Computed values

formula	symmetry	case	theory	result
trigonal Ga2Ni2Sn	P-3m1	biaxial ε∥ = -3%, (0001) plane	r²SCAN	length of lattice vector a 4.120 angstrom; unit cell dimension c 4.985 angstrom; mass density 8.511 g cm⁻³; average nearest-neighbour interatomic distance 2.407 angstrom; d_min(Ni–first shell) 2.382 angstrom; distance from Ni to its farthest first-shell neighbor 2.856 angstrom
tetragonal Ge2LaMgPt	I-4m2	-	HSE	ΔEf -0.9 eV per atom
rhombohedral Ge3S5Se	R3	-	SCAN+rVV10	me* 0.35 m0
tetragonal BaO9Sr2Zr3	P4/mmm	-	GGA-PBEsol	computed minimum direct energy gap 3.496 eV